DFT results

| Crystal | Symmetry | System | Method | Remark | Isotropic component of the ⁹¹Zr hyperfine tensor [MHz] |
|---|---|---|---|---|---|
| monoclinic ZrO2 | P21/c | C on O's site next to Ti on Zr's site, charge +1, spin 1/2, on the O site with 3 Zr at a mean 2.09 Å, about C1 symmetry, nucleus: Zr with 6 O at 2.04 to 2.28 Å and 1 C at 2.39 Å, 2.39 Å from the atom with the most spin | HSE06 | hardly checked against measurements for such a metal; this charge is never the stable one; the isotropic part is numerically unsure by about 3 MHz; the isotropic part lacks core polarization | -12.6 |
| HZO | Pc | Al_Zr–N_O, polar orthorhombic phase, Hf and Zr in alternate (001) planes, charge +3, spin 1/2, on the O site with 1 Hf and 2 Zr at a mean 2.11 Å, about C1 symmetry, nucleus: Zr with 7 O at 2.09 to 2.30 Å, 3.01 Å from the atom with the most spin | DD-PBE0 on HSE06 geometries | the isotropic part is numerically unsure by about 3 MHz; the isotropic part lacks core polarization | -3.99 |